formula & symmetry & case & theory & remark & ²⁹Si isotropic hyperfine coupling constant [MHz] & b(²⁹Si) (A∥ = a + 2b) [MHz] \\
\hline
diamond cubic elemental silicon & Fd-3m & substitutional Fe (Fe$_\text{Si}$), charge 0, spin 2, about Cs symmetry, nucleus: Si with 4 Si at 2.33 to 2.36 Å, 3.9 Å from the atom with the most spin, mean of 2 alike & HSE06 hybrid DFT & the isotropic part lacks core polarization & -4.10 & -0.96 \\
β-Si3N4 & P63/m & B on Si's site next to B on Si's site, charge -1, spin 1/2, about Cs symmetry, nucleus: Si with 4 N at 1.73 to 1.81 Å, 1.81 Å from the atom with the most spin & r2SCAN on HSE06 geometries & the isotropic part lacks core polarization & 34.2 & -0.64 \\
sinoite (disilicon dinitride oxide) & - & Fe substituting for Si (Fe$_\text{Si}$), charge -2, spin 2, about C1 symmetry, nucleus: Si with 1 O at 1.65 Å and 3 N at 1.65 to 1.75 Å, 3.06 Å from the atom with the most spin & HSE06 hybrid DFT & the isotropic part lacks core polarization & -2.22 & -0.54 \\
α-quartz silicon(IV) oxide & P3$_{2}$21 & Se substituting for O (Se$_\text{O}$), charge +1, spin 1/2, about C1 symmetry, nucleus: Si with 3 O at 1.58 to 1.59 Å and 1 Se at 2.28 Å, 2.28 Å from the atom with the most spin, mean of 2 alike & r2SCAN on HSE06 geometries & the isotropic part lacks core polarization & 22.7 & 0.78 \\